First-principles data

With RPBE//r²SCAN+rVV10, we obtain for the reaction HfCp(NMe2)3 → C11H22HfN3* + H* (by C-H scission; HfCp(NMe2)3 = (cyclopentadienyl)tris(dimethylamido)hafnium) on clean Ru(0001) (surface cell area 1.01 nm²) (remark: r2SCAN+rVV10 missed its lab check on barriers; crowded by its periodic images) an activation barrier (from the adsorbed state) of 0.48 eV and a transition-state energy (relative to the separated reactants) of 1.50 eV.

Calculations on the reaction MoO2Cl* + H2 → MoHO2* + HCl on (0001)-oriented AlN (uppermost Al sites ¾ NH<sub>2</sub>, ¼ NH<sub>3</sub>) with N-bound MoO<sub>2</sub>Cl left by HCl elimination between MoO<sub>2</sub>Cl<sub>2</sub> and a surface N-H group (surface cell area 1.00 nm²) with r²SCAN+rVV10 (remark: not checked against measurements; the polar slab has an unscreened field; the precursor's own reaction is doubtful; the reference surface relaxed to a lower form) yield an activation barrier (from the adsorbed state) of 1.49 eV, a transition-state energy (relative to the separated reactants) of 1.40 eV, a reaction energy (from the separated reactants to the separated products) of 1.84 eV and a reaction energy (from the separated reactants to the separated products, with the surface annealed) of 1.57 eV.

Calculations on the reaction O-H* + PCl3 → O-PCl2* + HCl on a-SiO<sub>2</sub> in the dried state (surface concentration of free OH: 1.4/nm²) with Si sites that are strained and exposed (surface cell area 1.45 nm²) with HSE06-D3(BJ)//r²SCAN+rVV10 (remark: r2SCAN+rVV10 missed its lab check on barriers; one patch of a glass that a learned potential made; the slab has a lower form) yield an activation barrier (from the adsorbed state) of 1.49 eV and a transition-state energy (relative to the separated reactants) of 0.77 eV.

Calculations on the reaction H2(g) + Cl* → H* + HCl(g) (exchange with a surface group; the two bonds swap partners) at a surface Si atom on otherwise H-covered 4H-SiC(11-20) (a neighbouring C bears H, 1.07 nm² cell) with RPBE//r²SCAN+rVV10 (remark: not checked against measurements) yield an activation barrier (from the adsorbed state) of 2.25 eV, a transition-state energy (relative to the separated reactants) of 2.28 eV and a reverse barrier (from the adsorbed products) of 1.61 eV.

With rev-vdW-DF2//r²SCAN+rVV10, we obtain for the reaction SiH4(g) + H* → SiH3* + H2(g) (exchange with a surface group; the molecule's Si atom gives one of its own H atoms to the leaving group, and takes the surface's) at a surface Si atom that is rebonded to a step on H-terminated Si(001)-(2×1) with rebonded SB steps (4.73 nm² supercell) (remark: not checked against measurements) an activation barrier (from the adsorbed state) of 2.17 eV, a transition-state energy (relative to the separated reactants) of 1.96 eV, a reverse barrier (from the adsorbed products) of 2.23 eV and an overall barrier (largest rise from any state to a later one, desorption included) of 2.17 eV.

Calculations on the etch step HBr(g) → Br (on 3 In) + H (on 1 O) (HBr splitting its H-Br bond, starting over In and O) on clean bixbyite In<sub>2</sub>O<sub>3</sub>(111) (1.78 nm² supercell) with r²SCAN+rVV10 (remark: not checked against measurements; no saddle was found) yield an activation barrier (from the start of the path) of 0.00 eV.

Calculations on the reaction Si-Si + HF → Si-F + H-Si of one molecule with one Si-Si bond in a-SiOₓ (x = 1.75, Si<sub>40</sub>O<sub>70</sub> model) (at the bond giving the lowest saddle point located) with r²SCAN+rVV10 (remark: barely checked against measurements; the glass is a bond-switching model; probably about 0.2 eV too low, to judge by coupled cluster on molecules; a higher saddle may lie on the way) yield an activation barrier (from the molecule's lowest state beside the bond) of 1.51 eV.

Calculations on the etch step CCl4(g) → CCl3 (near the surface, with no covalent bond to it) + Cl (on 1 Zr), where the CCl3 is held as a cation (CCl4 breaking its C-Cl bond) on adsorbate-free m-ZrO<sub>2</sub>(-111) (1.33 nm² supercell) with r²SCAN+rVV10 (remark: not checked against measurements) yield an activation barrier (from the adsorbed state) of 1.07 eV, a transition-state energy (relative to the separated reactants) of 0.25 eV, a reverse barrier of 0.13 eV and an overall barrier (largest rise from any state to a later one) of 1.07 eV.

Calculations on the reaction O-H* + (O)2Hf(NMe2)2* → (O)3Hf(NMe2)* + HNMe2 (later ligand exchange; following O-H* + Hf(NMe2)4 → O-Hf(NMe2)3* + HNMe2 and then O-H* + O-Hf(NMe2)3* → (O)2Hf(NMe2)2* + HNMe2; the grafted Hf is bonded to four O of the surface) on hydroxylated monoclinic HfO2(-111), with 2.3 terminal OH and 2.3 bridging OH per nm² (1.31 nm² cell) with ωB97M-V//r²SCAN+rVV10 (remark: r2SCAN+rVV10 missed its lab check on barriers; may be largely strain) yield an activation barrier (from the start of the path) of 0.90 eV, a reverse barrier (from the adsorbed products) of 0.65 eV and an overall barrier (largest rise from any state to a later one, desorption included) of 2.09 eV.

Calculations on the etch step (*N)2(*NH)SiF + MeOH(g) → (*N)2SiF(OCH3)···*NH2 (MeOH adding across the Si-N back bond (to *NH)) on β-Si<sub>3</sub>N<sub>4</sub>(0001) with 6.0 × 10^14 cm⁻² NH<sub>2</sub> and 6.0 × 10^14 cm⁻² NH (1.50 nm² supercell) with rev-vdW-DF2//r²SCAN+rVV10 (remark: r2SCAN+rVV10 missed its lab check on barriers) yield an activation barrier (from the adsorbed state) of 1.84 eV, a transition-state energy (relative to the separated reactants) of 1.39 eV and a reverse barrier of 0.74 eV.

Calculations on the reaction Si2H6(g) → Si2H5* + H* (dissociative adsorption) at the two atoms of one dimer (bare Ge and bare Ge) on clean Si(001)-2×1 (2.36 nm² cell) with RPBE//r²SCAN+rVV10 (remark: r2SCAN+rVV10 missed its lab check on barriers) yield an activation barrier (from the adsorbed state) of 0.50 eV, a transition-state energy (relative to the separated reactants) of 0.65 eV, a reverse barrier of 1.53 eV and an overall barrier (largest rise from any state to a later one) of 0.65 eV.

Calculations on the reaction SiH3CH3(g) → SiH2CH3* + H* (dissociative adsorption) at the two atoms of one dimer (bare Ge and bare Ge) on unpassivated, adsorbate-free Ge(001) surface, 2×1 (2.56 nm² supercell) with HSE06-D3(BJ)//r²SCAN+rVV10 (remark: r2SCAN+rVV10 missed its lab check on barriers) yield an activation barrier (from the adsorbed state) of 0.72 eV, a transition-state energy (relative to the separated reactants) of 0.08 eV, a reverse barrier of 1.77 eV and an overall barrier (largest rise from any state to a later one) of 0.72 eV.